Simulation summary

[LAK] tetragonal diplatinum silicide: calculated electronic band gap = 0.0 eV
[DFT-PBEsol] Pd2GeBi [Cm], at 7.5 GPa: calculated electronic band gap = 0.0 eV